Calculated properties

formula & case & method & remark & initial-state O 1s core-level binding energy shift relative to the O average in the defect-free film [eV] & O 1s binding energy shift in the initial-state approximation, relative to the same atom without the defect [eV] \\
\hline
low-density a-InGaZnO$_4$ (ρ = 5.53 g/cm³) & O atom (bonded to 1 In and 2 Ga; 3.82 Å from the defect) at an O vacancy holding two H (charge 0; as two H on metals; the missing O was bonded to 1 Ga and 2 Zn; nearest metals Zn at 1.7 Å, Ga at 2.2 Å, Zn at 2.6 Å, Zn at 3.3 Å and Ga at 3.7 Å) & DFT-r2SCAN & not checked against measurements; a learned potential made the glass; includes a lasting rearrangement of the glass; with the core hole its sign may differ & -0.04 & -0.15 \\